DFT results

RbLiCuP in P2_1/m, monoclinic
functional: PET-OMat-S (machine-learned potential)
frequency of the lowest Γ-point optical mode (negative values denote imaginary frequencies): 44.28 cm⁻¹